| Compound | Space group | Case | Theory | Remark | Result |
|---|---|---|---|---|---|
| cesium zinc telluride Cs<sub>2</sub>ZnTe<sub>2</sub> | C2/m | - | HSE06 | - | calculated energy band gap 2.7 eV |
| barium tin oxide Ba<sub>4</sub>SnO<sub>6</sub> | R-3c | - | r2SCAN | - | density ρ 6.36 g/cm^3; energy relative to competing phases 32 meV/atom; E<sub>coh</sub> 5.22 eV/atom |
| intermetallic Mg<sub>2</sub>Zn | Ibam | (110)-oriented surface | r2SCAN | - | WF 3.7 eV |
| lithium beryllium antimonide LiBeSb | P6<sub>3</sub>mc | H<sub>i</sub> | the study of a defect (r²SCAN, against HSE06's band edges) | - | E<sub>form</sub> (mid-gap Fermi level, growth conditions favoring the defect) 1.69 eV |
| manganese molybdenum nitride MnMoN<sub>2</sub> | Pbcm | (114)-oriented surface | r2SCAN | - | specific surface energy 2.3 J/m² |
| BaTiSiO<sub>5</sub> | C2/c | - | HSE06 | - | mean atomic volume 13 Å³ per atom |
| scandium zinc carbide Sc<sub>3</sub>ZnC | Pm-3m | - | r2SCAN | - | bulk modulus K 100 GPa |
| PbSnCl2F4 | Cm | - | r²SCAN+rVV10 | - | density ρ 5.16 g/cm^3; energy relative to competing phases 13 meV/atom; E<sub>coh</sub> 3.84 eV/atom |
| silver indium fluoride Ag<sub>3</sub>InF<sub>6</sub> | P2<sub>1</sub>/c | (001)-oriented surface | HSE06, as a correction to r²SCAN+rVV10 | about 0.5 eV less on a face of like energy | ionisation energy calculated with HSE06 7.81 eV; EA (HSE06) 5.07 eV |
| W2Co3Si | P63/mmc | - | r2SCAN | the magnetic order is undecided | maximum magnetic moment on an individual atom 0.22 Bohr magnetons; net magnetization 0.13 T; modulus of the electron spin polarization P(E<sub>F</sub>) 18 %; energy change from FM to the most stable non-FM ordering 3 meV per magnetic atom |
| Ba<sub>16</sub>Sr<sub>7</sub>PtU<sub>8</sub>O<sub>48</sub> | P-1 | - | HSE06 | - | heat of formation -3.1 eV/atom |
| Li8MgNi | P4mm | - | r2SCAN | - | mean atomic volume 19 Å³ per atom |